First-principles data

Compound & System & Method & Remark & Result \\
\hline
OH-terminated α-cristobalite SiO2(101) with 4.9 OH nm⁻² as single silanols & reaction In-O-H* + ZrCl4 → In-O-ZrCl3* + HCl (next cycle's ligand exchange; following O-H* + InMe3 → O-InMe2* + CH4 and then O-InMe2* + H2O → O-InMe(OH)* + CH4 and then O-InMe(OH)* + H2O → O-In(OH)2* + CH4; the grafted In is bonded to one O and one OH of the surface), 1.63 nm² cell & transition-state theory on HSE06-D3(BJ)//r²SCAN+rVV10 & r2SCAN+rVV10 missed its lab check on barriers; a lower path may exist; the products lie above the transition state; the starting surface has a lower form & base-10 log of the elementary-step rate constant, in s⁻¹, from the adsorbed initial state at 100 °C -1.7; base-10 log of the elementary-step rate constant, in s⁻¹, from the adsorbed initial state at 200 °C 1.5; base-10 log of the elementary-step rate constant, in s⁻¹, from the adsorbed initial state at 300 °C 3.6; base-10 log of the elementary-step rate constant, in s⁻¹, from the adsorbed initial state at 400 °C 5.0 \\
inward diffusion of F at the Si-terminated PtSi(011) surface & axes b < a < c, the most weakly bound atom of an adsorbed layer of 10.1 F atoms/nm² (8 per cell), with the others left on the surface, from its most stable site on the surface to that up to 2.37 Å deep & RPBE + harmonic transition-state theory on rescaled rev-vdW-DF2 geometries and vibrations & not checked against measurements; the layer reconstructs the surface, and other reconstructions may be lower; metastable, as a structure with a displaced host atom lies lower; the saddle leads to a state with a displaced host atom; the saddle leads to a state with another adatom moved & rate constant at 200 °C expressed as log₁₀(k/s⁻¹) -22.0; rate constant at 300 °C expressed as log₁₀(k/s⁻¹) -15.8; rate constant at 400 °C expressed as log₁₀(k/s⁻¹) -11.5 \\
the gas-phase dissociation SeMe(tBu) → Se(tBu) + CH3 & - & CCSD(T)//ωB97X-D3(BJ) & not checked against measurements & bond dissociation energy at 0 K 2.65 eV \\
polar orthorhombic (Pca21) HfO2 with Ca on 3.12% of the cation sites and W on 3.12% of the cation sites & stress-free, one quasi-random Hf30CaWO64 cell, uniform polarization reversal with oxygen crossing the cation planes, through Pbcm & DFT-PBEsol & the same calculation in r2SCAN+rVV10 missed its lab check; real films switch at far lower fields & intrinsic switching field from the maximum slope of the energy path, forward 19.7 MV/cm; intrinsic E_c from the steepest slope of the path (backward) 21.5 MV/cm \\